Simulation summary

When the Au3Al2 (1 0 0) surface in Pnma (11.9 Å film) is calculated with BLYP (remark: doubtful: it includes the strain energy of another functional's geometry), the surface energy is 0.77 J/m2.
We ran GGA-PBEsol on the TiWN (1 1 0) surface in I4_1md (6.0 Å film) and found that its work function is 3.69 eV.